HSE gives HgGaAlTe₃Se (space group P1, #1) a calculated band gap of 1.59 eV.

r2SCAN+rVV10 predicts that InB₄PAs₄ (space group I4̄, #82) has a calculated band gap of 1.39 eV.

BEEF-vdW gives ZnPbSn₂P₃Sb (space group P1, #1) (remark: doubtful: the gap is so narrow that the bands may be crossed or inverted) a calculated band gap of 0.07 eV.

mBEEF predicts that MgYAu₂Hg₂ intermetallic (space group P3̄m1, #164) (on the lattice of MgYAu2Zn2) has a calculated band gap of 0.00 eV.